Computed values

ThMn2Ge2 [I4/mmm] was studied in r2SCAN, where its net spin moment equals 0.00 μ_B/atom.
Within r2SCAN, Fe4Ni15Cu [P4/mmm] is found to have a net spin moment of 1.14 μ_B/atom.
Within r2SCAN, Ca₃Ni₈In [R3m, #160] is found to have a net spin moment of 0.10 μ_B/atom.
Within r2SCAN, TiVMoZn [P4mm, #99] is found to have a net spin moment of 0.00 μ_B/atom.